formula & space group & theory & result \\
\hline
rubidium silver plutonium oxide Rb3AgPu2O9 & #164 & r²SCAN & electron DOS mass mde 6.3 m_0; effective density of states at the conduction band edge at 300 K 4e+20 per cm³; separation between the lowest conduction band and the next one of the same spin 0.00 eV; mh 4.9 m_0; hole DOS effective mass 9.6 m_0; effective density of states at the valence band edge at 300 K 7.5e+20 per cm³ \\
sodium cobalt protactinium oxide NaCoPaO4 & #74 & r²SCAN+U & average net Bader charge per Na atom 0.88 e; average net Bader charge per Co atom 1.38 e; average net Bader charge per Pa atom 2.89 e; average net Bader charge per O atom -1.28 e \\
FrLi2Bi & Pmmn & r²SCAN+rVV10 & average net Bader charge per Fr atom 0.64 e; average net Bader charge per Li atom 0.85 e; average net Bader charge per Bi atom -2.35 e \\
PbCoTc2O8 & C2/m & r²SCAN+U & saturation magnetization 0.062 T; spin polarization P at the Fermi energy -100 % \\